Simulation summary

With PBEsol, we obtain for ScGaN2 (space group P4/mmm) (+1.6% uniaxial strain along [110], other dimensions held) a strain energy per atom of 2.872 meV/atom and a stress along the uniaxial loading direction (positive for tension) of 5.289 GPa.
Calculations on WSiC2 (space group P63mc) (-2.4% biaxial strain in the (10-10) plane) with PET-MAD-S 1.6 (machine-learned potential) yield a strain energy per atom of 20.02 meV/atom and a mean in-plane normal stress in the tension-positive convention of -11.81 GPa.
Calculations on wurtzite CdS (space group P63mc) (+3% uniaxial strain along [11-20], other dimensions held) with PBEsol yield a strain energy per atom of 5.371 meV/atom and a stress along the uniaxial loading direction (positive for tension) of 2.514 GPa.
With MACE-MPA-0+D3(BJ) (machine-learned potential), we obtain for Cd2MgO6Zn3 (space group No. 8) (+2.4% (100) biaxial strain) a strain energy per atom of 5.742 meV/atom and a mean in-plane normal stress in the tension-positive convention of 2.892 GPa.
Calculations on Mg4Zn3O7 (space group R3m) (+1% biaxial strain in the (0001) plane) with PBE yield a strain energy per atom of 2.244 meV/atom and a mean in-plane normal stress in the tension-positive convention of 3.439 GPa.
With PBEsol, we obtain for ordered SnSe0.2Te0.8 (space group No. 166) (+0.5% (0001) biaxial strain) a strain energy per atom of 0.321 meV/atom and a mean in-plane normal stress in the tension-positive convention of 0.353 GPa.
Calculations on Pb3S5Sn2 (space group No. 12) (+2.25% shear deformation between [100] and [010]) with r²SCAN yield a strain energy per atom of -4.143 meV/atom and a shear stress component of 0.359 GPa.
With PBEsol, we obtain for cassiterite (O2Sn) (uniaxial [100] strain of +1.5%, laterally clamped) (remark: doubtful) a strain energy per atom of 1.753 meV/atom.